First-principles data

1. TlRbTe in Pnma, (010) surface plane, 5.1 Å slab: DFT-PBEsol average nearest-neighbor distance ⟨dNN⟩ 3.193 angstrom, vertical distance between the film's topmost and bottommost nuclei 3.318 angstrom, smallest interatomic separation 3.056 angstrom
2. titanium orthosilicate in Pmn2₁, (100) surface plane, 8.5 Å slab: DFT-PBE average nearest-neighbor distance ⟨dNN⟩ 1.738 angstrom, vertical distance between the film's topmost and bottommost nuclei 7.517 angstrom, smallest interatomic separation 1.648 angstrom
3. rock-salt HfC in Fm-3m, (001) surface, 20.7 Å film: DFT-PBEsol average nearest-neighbor distance ⟨dNN⟩ 2.276 angstrom, vertical distance between the film's topmost and bottommost nuclei 18.50 angstrom, smallest interatomic separation 2.210 angstrom
4. GaTi₂As₃ in P-6m2, (11-20) surface plane, 5.4 Å slab: DFT-PBE average nearest-neighbor distance ⟨dNN⟩ 2.511 angstrom, vertical distance between the film's topmost and bottommost nuclei 4.245 angstrom, smallest interatomic separation 2.451 angstrom
5. YNbN2S in P-6m2, (11-20) surface, 5.5 Å film: DFT-PBEsol average nearest-neighbor distance ⟨dNN⟩ 2.101 angstrom, vertical distance between the film's topmost and bottommost nuclei 6.248 angstrom, smallest interatomic separation 1.847 angstrom
6. monoclinic triiron tetraselenide in C2/m, (010) surface plane, 6.8 Å slab: DFT-PBE average nearest-neighbor distance ⟨dNN⟩ 2.315 angstrom, vertical distance between the film's topmost and bottommost nuclei 5.497 angstrom, smallest interatomic separation 2.235 angstrom
7. NiCuAl2 in P4/mmm, (110) surface, 4.1 Å film: DFT-PBEsol average nearest-neighbor distance ⟨dNN⟩ 2.462 angstrom, vertical distance between the film's topmost and bottommost nuclei 2.141 angstrom, smallest interatomic separation 2.432 angstrom
8. bcc iron, (111) surface plane, 11.3 Å slab: DFT-PBEsol average nearest-neighbor distance ⟨dNN⟩ 2.362 angstrom, vertical distance between the film's topmost and bottommost nuclei 10.25 angstrom, smallest interatomic separation 2.315 angstrom
9. Pb₃S₂Se in I4/mmm, (110) surface plane, 9.0 Å slab: DFT-PBEsol average nearest-neighbor distance ⟨dNN⟩ 2.882 angstrom, vertical distance between the film's topmost and bottommost nuclei 5.953 angstrom, smallest interatomic separation 2.828 angstrom
10. Al₂Ga₃Sb₅ in I-4m2, (100) surface plane, 8.8 Å slab: DFT-PBE average nearest-neighbor distance ⟨dNN⟩ 2.682 angstrom, vertical distance between the film's topmost and bottommost nuclei 7.219 angstrom, smallest interatomic separation 2.666 angstrom
11. ReP3 in Pnma, (001) surface, 7.8 Å film: DFT-PBE average nearest-neighbor distance ⟨dNN⟩ 2.298 angstrom, vertical distance between the film's topmost and bottommost nuclei 6.406 angstrom, smallest interatomic separation 2.159 angstrom
12. WGeSi in C2/m, (001) surface plane, 18.1 Å slab: DFT-PBEsol average nearest-neighbor distance ⟨dNN⟩ 2.599 angstrom, vertical distance between the film's topmost and bottommost nuclei 17.02 angstrom, smallest interatomic separation 2.530 angstrom
13. PdPtSi₂ in Pmc2₁, (010) surface plane, 12.0 Å slab: DFT-PBEsol average nearest-neighbor distance ⟨dNN⟩ 2.397 angstrom, vertical distance between the film's topmost and bottommost nuclei 10.75 angstrom, smallest interatomic separation 2.360 angstrom
14. In₃Al₃Se₄S₂, sheet: DFT (r2SCAN) average nearest-neighbor distance ⟨dNN⟩ 2.439 angstrom, vertical height h between the lowest and highest atoms 5.181 angstrom, cell parameter a 3.815 angstrom, lattice parameter b 19.92 angstrom, mean bond length at the In site for 4-fold coordination 2.644 angstrom, mean bond length at the Al site for 4-fold coordination 2.464 angstrom
15. trigonal tellurium in P3₁21, (0001) surface plane, 15.9 Å slab: DFT-PBE average nearest-neighbor distance ⟨dNN⟩ 2.848 angstrom, vertical distance between the film's topmost and bottommost nuclei 12.94 angstrom, smallest interatomic separation 2.753 angstrom
16. Ga₃P₂As in P3m1, (11-20) surface plane, 3.9 Å slab: DFT-PBEsol average nearest-neighbor distance ⟨dNN⟩ 2.311 angstrom, vertical distance between the film's topmost and bottommost nuclei 2.630 angstrom, smallest interatomic separation 2.285 angstrom
17. TiHfSi₄ in F222, (110) surface plane, 8.4 Å slab: DFT-PBEsol average nearest-neighbor distance ⟨dNN⟩ 2.530 angstrom, vertical distance between the film's topmost and bottommost nuclei 7.554 angstrom, smallest interatomic separation 2.465 angstrom
18. 4H-Cu in P63/mmc, (0001) surface, 14.7 Å film: DFT-PBE average nearest-neighbor distance ⟨dNN⟩ 2.563 angstrom, vertical distance between the film's topmost and bottommost nuclei 12.55 angstrom, smallest interatomic separation 2.557 angstrom
19. Al₃BN₄, sheet: DFT-PBEsol average nearest-neighbor distance ⟨dNN⟩ 1.619 angstrom, vertical height h between the lowest and highest atoms 0.000 angstrom, cell parameter a 5.935 angstrom, mean bond length at the B site for 3-fold coordination 1.515 angstrom, mean bond length at the Al site for 3-fold coordination 1.785 angstrom
20. SnCu₂Au in Ama2, (100) surface plane, 8.9 Å slab: DFT-PBE average nearest-neighbor distance ⟨dNN⟩ 2.654 angstrom, vertical distance between the film's topmost and bottommost nuclei 7.048 angstrom, smallest interatomic separation 2.558 angstrom
21. Zr₂HfN₃ in P-3m1, (10-10) surface plane, 11.1 Å slab: DFT-PBEsol average nearest-neighbor distance ⟨dNN⟩ 2.163 angstrom, vertical distance between the film's topmost and bottommost nuclei 9.800 angstrom, smallest interatomic separation 2.019 angstrom
22. karrooite (magnesium dititanate) in Cmcm, (001) surface plane, 5.0 Å slab: DFT-PBEsol average nearest-neighbor distance ⟨dNN⟩ 1.810 angstrom, vertical distance between the film's topmost and bottommost nuclei 4.069 angstrom, smallest interatomic separation 1.677 angstrom
23. rock-salt ZrN in Fm-3m, (001) surface, 13.8 Å film: DFT-PBE average nearest-neighbor distance ⟨dNN⟩ 2.244 angstrom, vertical distance between the film's topmost and bottommost nuclei 11.61 angstrom, smallest interatomic separation 2.145 angstrom
24. MnP-type platinum silicide, (010) surface plane, 5.4 Å slab: DFT (LDA) average nearest-neighbor distance ⟨dNN⟩ 2.369 angstrom, vertical distance between the film's topmost and bottommost nuclei 3.502 angstrom, smallest interatomic separation 2.352 angstrom